AgF₂ (silver(II) fluoride) (P2₁/c, #14) / PBE+D4 / electronic DOS in a window of about ±0.2 eV centered on the Fermi energy 0.522 states/eV per atom
FeNiB2, (010) film, about 9 Å thick (on the ordered crystal's own axes), with Co for the outermost Fe / HSEsol (remark: doubtful: this k-mesh is coarse for a metal) / work function 5.21 eV
AgCuAl₂ (010) (Cm, #8), 7.4 Å thick / PBE / work function 4.15 eV
Lu₄IrCuZn₂ (R3̄m, #166) / SevenNet-l3i5 (machine-learned potential) / lowest ω_opt(Γ) (< 0 if imaginary) 45.40 cm-1